Simulation summary

Within DFT (PBEsol), NaH₂N (C2, #5) is found to have a lattice constant a of 5.184 Å, a lattice constant b of 4.825 Å, a lattice constant c of 3.565 Å, a density of 1.625 g/cm³, a mean distance to the nearest neighbour of 1.365 Å and a β of the conventional cell of 116.6 °. When NaH2N (Fddd) is measured, the density is 1.39 g/cm³ (298 K).
Within PET-MAD-S 1.6 (machine-learned potential), KRhO2 (Fd-3m) is found to have a lowest optical phonon at the zone centre (negative if imaginary) of 151.6 cm⁻¹, a mean lattice thermal conductivity at 300 K of 20.44 W/(m K) and a mean lattice thermal conductivity at 300 K with a single isotope of each element of 20.75 W/(m K).
Within PBEsol+D4, Na₆OTe₂ (P3̄m1, #164) is found to have a volume of 22.7 Å³/atom.
Within DD-r2SCANH, CdBe₂S₂Se (Imm2, #44) (+1.6% uniaxial strain along [100]) is found to have a computed smallest direct gap of 3.378 eV.